Calculations on Al4Zn2Ag5 (No. 12) with DFT (r2SCAN) yield a CIE 1976 lightness of 87, an a* of -1, a CIE b* of -1 and a chroma (C*ab) of 2. Calculations on NaRaSc(BO3)2 (R-3) with DFT (r2SCAN) yield an electron occupation of the 3d subshell per scandium atom of 1.2, an occupied Sc 3d band centre relative to the VBM of -3.38 eV, an electron occupation of the 2p subshell per boron atom of 1.1, an occupied B 2p band centre relative to the VBM of -4.37 eV, an electron occupation of the 2p subshell per oxygen atom of 5.1 and an occupied O 2p band centre relative to the VBM of -2.72 eV. With r²SCAN+rVV10, we obtain for TiGeSe6 (C2/m) an unsigned quadrupole coupling constant (QCC) of Ge of 60.2 MHz and a highest NQR transition frequency for Ge of 9.97 MHz. Calculations on BaSrPt2As2 (P-3m1) with r²SCAN+rVV10 yield a real relative permittivity (n² − k²) at 633 nm of -4.1 and an optical dielectric constant (imaginary part, 633 nm) of 6.5. Calculations on PbCaLi (No. 187) with DFT (r2SCAN) yield a stiffness coefficient c11 of 74.3 GPa, a stiffness coefficient c12 of 18.5 GPa, a stiffness coefficient c13 of 13.6 GPa, a stiffness coefficient c33 of 56.6 GPa and a stiffness coefficient c44 of 26.4 GPa. With DFT (r2SCAN), we obtain for SnAuLa (No. 187) a nearest-neighbour Au–Sn distance of 2.72 Å and a nearest-neighbour La–Au distance of 3.43 Å. Calculations on Cs4BaV6O18 (R3c) with r²SCAN shifted to the HSE06 gap yield an ordinary refractive index at 589 nm of 1.88 and a n (E ∥ c, λ = 589 nm) of 1.89. Calculations on Y4Ga2O9 (Pbcn) with DFT (r2SCAN) yield an electron occupation of the 4d subshell per yttrium atom of 1.2, an occupied Y 4d band centre relative to the VBM of -2.24 eV, an electron occupation of the 4s subshell per gallium atom of 0.5, an occupied Ga 4s band centre relative to the VBM of -5.43 eV, an electron occupation of the 4p subshell per gallium atom of 0.7 and an occupied Ga 4p band centre relative to the VBM of -3.31 eV. With r²SCAN+rVV10, we obtain for ZrPu2K2Se6 (No. 12) a VB effective density of states at 300 K of 1.6e+19 cm⁻³, a VB1–VB2 splitting in the spin channel of the VBM of 0.17 eV and an E_VBM − E_VBM(opposite spin) of 1.28 eV. With DFT (r2SCAN), we obtain for Ni4Zr (No. 74) a saturation magnetization of 0.021 T and a Fermi-level spin polarization of -24 %. Calculations on Al3Au4Cu4 (No. 139) with DFT (r2SCAN) yield a nearest-neighbour Cu–Cu distance of 2.55 Å, a nearest-neighbour Cu–Al distance of 2.62 Å, a nearest-neighbour Au–Al distance of 2.66 Å and a nearest-neighbour Cu–Au distance of 2.66 Å. Calculations on GaPbLiF6 (No. 149) with DFT (r2SCAN) yield an E_hull of 0.0 meV per atom, a crystal binding energy relative to isolated atoms of 4.27 eV/atom, a density of 5.44 g/cc and a formation energy E_f calculated with spin–orbit coupling (SOC) of -2.838 eV/atom.